Calculated properties

Task: estimate the PBEsol ΔSCF on HSE06 geometries result for a Si atom (bonded to 3 O at 1.62 to 1.64 Å and 1 Si at 2.41 Å; 1.2 Å from the defect's centre; 4.0 Å into the amorphous SiO2 from the interface) at an O vacancy (charge 0; 3.4 Å into the amorphous SiO2 from the interface) in a stack of SiO₂ on (110)-oriented Si (remark: atoms' shifts narrowly missed their lab check; one small model of the interface; the frozen core made Si's shifts 12% too large in test molecules; includes this model's interface dipole).
Answer: core-level Si 2p binding-energy shift (relative to the mean line inside the Si without the defect) 3.07 eV, initial-state part of the Si 2p shift (relative to the mean line inside the Si without the defect) 1.27 eV and final-state (screening) part of the Si 2p shift (relative to the mean line inside the Si without the defect) 1.80 eV

Q: What does PBEsol ΔSCF on r2SCAN geometries give for a chlorine–bismuth defect pair (Clᵢ–Bi_Si) in silicon-I (charge 0, atom: Si with 1 Cl at 2.09 Å and 3 Si at 2.31 to 2.34 Å, 2.1 Å from the defect) (remark: such values missed their lab check; one k-point can split like atoms by about 0.3 eV; the frozen core may make Si's shifts 10 to 20% too large)?
A: The core-level Si 2p binding-energy shift (relative to the perfect crystal) is 0.31 eV.